## K2CdGeSe2S2 [C2, #5]
PBEsol results
remark: doubtful
directional harmonic mean hole mass ⟨1/mh*⟩⁻¹: 0.771 m_e

## Zr4C3P [P63/mmc, #194], Ti_Zr defect (6-fold site), 1 in 24
r2SCAN results
lattice parameter a: 3.395 Å
unit-cell parameter c: 22.94 Å
mean dopant–neighbour distance over the 6 closest atoms: 2.340 Å
per-atom volume change ΔV/V0: -0.793 %

## Cr8Co [I4/mmm]
PBEsol results
density of states within about 0.4 eV of the Fermi energy: 1.046 states/eV per atom
spin polarization near the Fermi level: 7.44 %
largest atomic spin magnetic moment: 1.237 μB

## Ni2AlB2 [P2/m, #10]
SOGGA results
density of states within about 0.4 eV of the Fermi energy: 0.247 states/eV per atom

## Mg2HfO4 (110) [C2/m, #12], 12.6 Å film
LAK results
remark: doubtful: it includes the strain energy of another functional's geometry
specific surface energy: 1.60 J/m2

## RbTbS2 [R-3m, #166]
HSE06 results
magnetization M: 1.50 μB/atom

## Fe6Co2PdNi3 [P2/m, #10], Ni_Fe^0 defect (next to 2 Co, 4 Fe, 5 Ni and 1 Pd), 24-atom cell
PBEsol results
average outward displacement of the defect's nearest neighbors: -0.013 Å
largest displacement of a host atom: 0.037 Å

## Co3Ga2Al [P4/mmm], (110) surface, 4.0 Å film
r2SCAN results
magnetization M: 0.69 μB/atom

## Rh2Pt7 [P-31m], (10-10) surface, 4.1 Å film
r2SCAN results
nearest-neighbor distance averaged over all atoms: 2.599 Å
film thickness (nucleus to nucleus): 2.630 Å
minimum interatomic distance: 2.419 Å

## ordered Ta0.5Nb0.5W3 [P4/mmm, #123], Nb_Ta^0 defect, 32-atom cell
optB88-vdW results
density of states within about 0.4 eV of the Fermi energy: 0.422 states/eV per atom

## CaBiTeSeBr [C2/m, #12]
r2SCAN results
directional harmonic mean hole mass ⟨1/mh*⟩⁻¹: 1.449 m_e
ΔE_mix vs. C2/m CaBiSe2Br and C2/m CaBiTe2Br: -1.367 meV/atom

## In2AlN2As (100) [Imm2, #44], 3.7 Å film
SOGGA results
IP: 5.30 eV

## MnAu3, (100) thin film, about 8 Å thick, with Pd for the outermost Au
HSE06 results
magnetization M: 1.20 μB/atom

## TaCoNi2, (100) thin film, about 7 Å thick, with Fe for the outermost Co
PBEsol results
density of states within about 0.2 eV of the Fermi energy: 1.078 states/eV per atom
spin polarization near the Fermi level: -14.45 %
largest atomic spin magnetic moment: 2.195 μB

## Sc3Rh7P4 [C2/m], neutral Rh vacancy (site 2 of 4), 28-atom cell
r2SCAN+D3(BJ)-ATM results
remark: doubtful: the average over energy may be far from the value at the Fermi level itself, and can even change the other way
density of states within about 0.4 eV of the Fermi energy: 0.511 states/eV per atom

## CaMgCu [Pbcm, #57], Ca_i^0 defect, 24-atom cell
r2SCAN results
density of states within about 0.4 eV of the Fermi energy: 0.498 states/eV per atom

## MoMn2Ga [P4/mmm], (110) surface, 8.4 Å film
SevenNet-0 (machine-learned potential) results
specific surface energy: 1.80 J/m2

## CsCaSbCl6 [P312, #149]
MACE-MPA-0 (machine-learned potential) results
remark: without LO-TO splitting
ω_max(Γ): 257 cm⁻¹

## Sc3Te2Se2 [C2/m, #12]
r2SCAN results
mean atomic volume: 25.4 Å³/atom

## Ca2CoPt3Si4 [P-4m2, #115], Va_Si^0 defect (site 2 of 3), 30-atom cell
PBEsol+DMFT results
long-time d-shell moment in the paramagnet (maximum over sites): 0.464 μB
largest instantaneous d-shell moment m_inst: 1.430 μB

## ordered In0.5Al0.5BP2 [Pmm2, #25], Al_P^0 defect (site 2 of 3), 32-atom cell
HSE06 results
theoretical largest gap near EF: 0.845 eV
theoretical occupied-unoccupied gap: 0.845 eV

## Ca3Pt7Cu2 [C2/m, #12]
optB88-vdW results
density of states within about 0.4 eV of the Fermi energy: 0.531 states/eV per atom

## BaCu2S2 [Pnma, #62], Va_Ba^0 defect, 40-atom cell
HSE06 results
remark: doubtful: the run may have ended in a false, metastable or unconverged electronic or spin state
theoretical largest gap near EF: 1.992 eV
theoretical occupied-unoccupied gap: 0.000 eV
measured: undoped BaCu2S2 (α, Pnma): band gap = 2.3 eV

## TiZn [P4/mmm, #123], Mn_Ti defect, 1 in 16
PBEsol results
density of states within about 0.4 eV of the Fermi energy: 0.964 states/eV per atom
spin polarization near the Fermi level: 0.22 %
total magnetization of the cell: 0.267 μB
largest atomic spin magnetic moment: 1.423 μB